Within HISS, a Ge dangling bond (backed by two Si and one Ge) with added F near the interface of SiO2 on relaxed Si0.5Ge0.5(001) (1.4 Å into the Si0.5Ge0.5 from interface 1) (remark: one site in one model; shallow levels aren't counted; a lower structure may be missing) is found to have a stable charge state q for EF anywhere in the Si0.5Ge0.5 band gap of 0.00 e. Within RPBE//rev-vdW-DF2, the reaction Ni(CH3N(CH3)CH2C(CH3)O)(dmap)* → Ni(dmap)* + CH3N(CH3)CH2C(CH3)O* on Al-terminated NiAl(100) (dmap: 1-dimethylamino-2-propoxide) (remark: close to its periodic image, so may depend on the cell's size; an earlier saddle may be higher) is found to have an activation energy from the adsorbed reactant of 0.59 eV. The etch step (*Si)(*SiH)2Si• + SF4(g) → (*Si)(*SiH)2SiF + SF3(g) (the dangling bond taking F from SF4) on (110) surface of silicon with every outermost atom terminated by a single hydrogen atom (1.25 nm² cell) was studied in r2SCAN+rVV10 (remark: its k-points omit Γ, so the gap may be too wide), where its pre-reaction highest occupied energy level of the slab with respect to vacuum equals -5.07 eV and its energy of the lowest unoccupied state of the initial slab, referenced to vacuum equals -3.87 eV. Within r²SCAN, an O atom (bonded to 4 Zn at 1.86 to 2.06 Å) in amorphous InZnO_x (In/Zn = 1/5) (defect-free, quenched sample 5) (remark: such values missed their lab check; a learned potential made the glass; the sign means little, as η is near 1) is found to have an electric quadrupole coupling constant C_Q of the O-17 nucleus of -1.80 MHz and a quadrupolar asymmetry parameter ηQ of 0.99. Within r2SCAN+rVV10//rev-vdW-DF2, the reaction Al(CH3CH(CH2)CH3)2(acac)* → Al(CH3CH(CH2)CH3)2* + acac* on Al/Ru-terminated RuAl(110) (acac: acetylacetonate) (remark: the same calculation in rev-vdW-DF2 missed its lab check; the barrier may be too low, as DFT didn't follow the whole path; DFT didn't follow the whole path; the slab's lower magnetic state isn't used) is found to have an activation energy from the adsorbed reactant of 1.19 eV and a transition-state energy relative to the gas-phase reactant of -1.72 eV. the reaction Al(acac)I* → AlI* + acac* on Al-terminated Ni2Al3(10-11) (acac: acetylacetonate) was studied in RPBE//rev-vdW-DF2, where its activation energy from the adsorbed reactant equals 0.86 eV. Within LAK on r2SCAN geometries, an O atom (bonded to 4 Zn; 2.82 Å from the defect) at an O vacancy holding one H (charge +1; as H on metal; the missing O was bonded to 1 Ga and 2 Zn; nearest metals Ga at 1.7 Å, Zn at 1.9 Å, Zn at 2.1 Å, Ga at 3.2 Å and Zn at 3.2 Å) in amorphous GaZnO_x (Ga/Zn = 1/5) (remark: such values missed their lab check; a learned potential made the glass) is found to have an electric quadrupole coupling constant C_Q of the O-17 nucleus of 3.23 MHz. Within r2SCAN with HSE06 band edges, Cr_Ga in cubic ordered Ga0.25Al0.75P (No. 215) (an ordered alloy) (remark: this method missed its lab check) is found to have a most positive stable charge state of 1 e. A Ga atom (bonded to 4 O; 3.24 Å from the defect) at an O vacancy with one H 2.2 Å away (charge -1; as H on metal; the missing O was bonded to 2 Ga and 1 Zn; the metals nearest to the vacant site are Ga at 1.2 Å, Zn at 1.9 Å, Ga at 2.4 Å, Ga at 2.7 Å and Zn at 3.1 Å) in amorphous GaZnO_x (Ga/Zn = 2/1) was studied in LAK on r2SCAN geometries (remark: such values missed their lab check; a learned potential made the glass; metals trap two of the electrons; the sign means little, as η is near 1), where its ⁷¹Ga NMR quadrupolar coupling parameter C_Q equals -13.9 MHz. Within r²SCAN, a Zn atom (neighbours O at 1.93, 1.93, 1.96 and 2.08 Å; nearest metal In at 2.95 Å; 2.21 Å from the defect) at an O vacancy (charge +2; the missing O was bonded to 3 In and 1 Zn; nearest metals In at 2.0 Å, Zn at 2.2 Å, In at 2.2 Å, In at 2.9 Å and Zn at 3.1 Å) in amorphous In-Ga-Zn-O (In:Ga:Zn = 10:1:1) (remark: such values missed their lab check; a learned potential made the glass; includes a lasting rearrangement of the glass) is found to have a ⁶⁷Zn C_Q of 22.0 MHz and a quadrupolar asymmetry parameter ηQ of 0.65. Within r2SCAN on HSE06 geometries, Rh_i in 4H-SiC (4H polytype, charge 0, spin 1/2, about C1 symmetry, nucleus: C with 3 Si at 1.77 to 1.97 Å and 1 Rh at 1.96 Å, with the most spin) is found to have an integrated spin magnetization in the atom's Voronoi volume of 0.417 electrons. Within r²SCAN, a free-standing 1.12 nm thick (101) film of CuAl2 (I4/mcm) (18 atomic layers, both faces Al-terminated and cut 0.34 Å above the next Cu layer, with 4.3 Cl atoms/nm² adsorbed in an ordered layer on the top face, 300 K, current along [1-1-1]) (remark: not checked against measurements) is found to have a G_ball/W (ΔEF = -0.2 eV) of 7.93 G₀/nm, a G_ball/W (ΔEF = -0.1 eV) of 6.99 G₀/nm, a G_ball/W (ΔEF = +0.1 eV) of 6.36 G₀/nm and a G_ball/W (ΔEF = +0.2 eV) of 6.22 G₀/nm. CH3CHOH(ads) on Mo(110) with an initial EtCp coverage of 2.3 per nm² (1.75 nm² cell) was studied in rev-vdW-DF2 (remark: this method missed its lab check on clean surfaces), where its formation energy w.r.t. CH4(g) + H2O(g) + H2(g) equals 1.32 eV. Co_Hf in ordered Hf0.5Zr0.5O2 (No. 7) (polar orthorhombic phase, Hf and Zr in alternate (001) planes, charge -1, spin 2, about C1 symmetry, nucleus: Zr with 7 O at 2.00 to 2.29 Å, 3.54 Å from the atom with the most spin) was studied in HSE (remark: hardly checked against measurements for such a metal; the isotropic part lacks core polarization), where its ⁹¹Zr anisotropic hyperfine coupling constant b (A∥ = a + 2b) equals -0.39 MHz. the gas-phase reaction Ti(NH2)3Br + NH3 → Ti(NH2)4 + HBr was studied in collision-limit rate theory on ωB97M-V//ωB97X-D3(BJ) (remark: this method missed its lab check on rates; no saddle was found, and the real rate may be far lower), where its upper bound on log10(reaction probability per collision) at 100 °C (high-pressure limit) equals -14.0, its upper bound on log10(reaction probability per collision) at 200 °C (high-pressure limit) equals -11.0, its upper bound on log10(reaction probability per collision) at 300 °C (high-pressure limit) equals -9.0 and its upper bound on log10(reaction probability per collision) at 400 °C (high-pressure limit) equals -7.6. Within LAK on r2SCAN geometries, an O atom (neighbours Ga at 1.84 Å (which has 4 O), Ga at 1.89 Å (4 O), Zn at 2.01 Å (4 O); H at 2.19 Å; 2.19 Å from the defect) at interstitial H (charge -1; as H on metal; nearest metals In at 1.7 Å, Ga at 1.8 Å, Ga at 2.5 Å, Zn at 3.1 Å and Ga at 3.4 Å) in amorphous In-Ga-Zn-O (In:Ga:Zn = 1:2:1) (remark: such values missed their lab check; a learned potential made the glass; usually not the lowest form at this charge; includes a lasting rearrangement of the glass) is found to have an electric quadrupole coupling constant C_Q of the O-17 nucleus of -4.55 MHz and a quadrupolar asymmetry parameter ηQ of 0.56. Within r²SCAN, diffusion of the pair of substitutional W and a vacancy on Al sites along the Σ5 (210)[001] symmetric tilt grain boundary in L12 Al3Sc (remark: not checked against measurements) is found to have a migration energy barrier in the [001] direction of 1.57 eV, a migration energy barrier in the [1-20] direction of 2.14 eV, a lowest-direction migration energy relative to bulk of -0.76 eV and a migration barrier in the easiest direction minus the bulk's, plus the segregation energy of -2.09 eV. Within ωB97M-V/SMD//B3LYP-D4, low-k OSG Si-O scission by F⁻(aq) with NH4⁺(aq) (cluster model Si(CH3)2(OH)-OSi(OH)3) (3 further explicit waters, etchant at 1 mol/L, its parts already together, associative path) (remark: this method missed its lab check) is found to have an overall free-energy barrier ΔG‡ (25 °C, largest climb from the reactants or any earlier minimum) of 69.2 kJ/mol and a log10 of the reaction rate per bond in 1/s from the Eyring equation at 25 °C with the preassociated etchant complex at 1 M of 0.7. Within LAK on r2SCAN geometries, an In atom (bonded to 5 O and 1 H; to 5 O without the defect; 2.10 Å from the defect) at interstitial H (charge -1; as H on metal; nearest metals Ga at 1.8 Å, In at 2.0 Å, In at 2.1 Å, Ga at 3.0 Å and Ga at 3.6 Å) in amorphous InGaO_x (In/Ga = 1/2) (remark: such values missed their lab check, which had only other elements; a learned potential made the glass; usually not the lowest form at this charge) is found to have a C_Q (e²qQ/h) of ¹¹⁵In of 228 MHz. Within r²SCAN, one argon atom introduced into the amorphous Ti35Al15N50 structure (in one cell, at the highest saddle of the easiest endless path, with nearby atoms Ti 2.32, N 2.44, Al 2.51, N 2.52, N 2.57, Ti 2.59, Al 2.61 Å away, without zero-point energy) (remark: not checked against measurements; a site's energy may be too low, if the glass itself settled; a cell of the glass isn't fully settled; the settled glass's own saddles weren't calculated, which makes the barrier unsure; a most stable site has a host atom moved to another place, and a lower one may have been missed; an unconverged hop may be higher; for H in metallic glasses such barriers are mostly above the measured ones; a learned potential made the glass) is found to have an activation energy for diffusion of 5.67 eV. Within HSE, interstitial O near the Ge(001)/Al2O3 interface (0.6 Å into the Ge from interface 2, the lower (001) face of Ge against Al2O3, bonded to 2 Ge at charge 0, bonded to 1 Al + 2 Ge at charge -2, Fermi level at the VBM of Ge, against O2 molecules) (remark: one site in one model; not converged with the cell's size; not checked against measurements) is found to have a formation energy for a defect charge of 0 of -2.21 eV. Within PBEsol on HSE06+D3(BJ) geometries, a Se vacancy (charge -2; 1.6 Å into the monolayer WSe2 from the interface; nearest its centre are W at 2.4 Å, W at 2.4 Å and W at 2.6 Å) in a stack of amorphous HfO2 on monolayer WSe2 (remark: atoms' shifts narrowly missed their lab check; one small model of the interface) is found to have a defect-induced initial-state W 4f binding-energy shift averaged over 2 atoms 2.4 Å from the defect center of -0.90 eV, an initial-state W 4f binding energy shift due to the defect, for a single atom 2.6 Å from the defect centre of -1.14 eV, an initial-state Se 3d binding energy shift due to the defect, for a single atom 3.1 Å from the defect centre of -0.63 eV, an initial-state O 1s binding energy shift due to the defect, for a single atom 3.1 Å from the defect centre of -0.02 eV, a defect-induced initial-state Se 3d binding-energy shift for one atom 3.2 Å from the defect center (lower-valued of 2 site types at that distance) of -0.65 eV and a defect-induced initial-state Se 3d binding-energy shift averaged over 3 atoms 3.2 Å from the defect center (higher-valued of 2 site types at that distance) of -0.56 eV. an Ge atom occupying an Ta site in amorphous Ta4N (mean over sites) was studied in r²SCAN (remark: not checked against measurements; a learned potential made the glass; other atoms move most in some hops; some hops don't start from their lowest state; some hops differ from the host atom's; sites were chosen for an easy hop of the host's atom), where its relative activation energy for vacancy hopping vs Ta (barrier difference less binding) equals -0.13 eV. Within harmonic transition-state theory on optB88-vdW//rev-vdW-DF2, the reaction Ir(acac)(CO)2* → Ir(CH3C(O)CC(CH3)O)(CO)2* + H* on Ir(211) precovered with 5.5 H per nm² (1.82 nm² cell, acac: acetylacetonate) (remark: the same calculation in rev-vdW-DF2 missed its lab check on clean surfaces' barriers; the barrier may be far too high, as the path may not begin at the reactant's lowest pose; may be too fast, as any rise to the separated fragments isn't counted) is found to have a common logarithm of the reaction probability per surface collision from the gas phase at 300 °C, layer blocking not included of 0.0.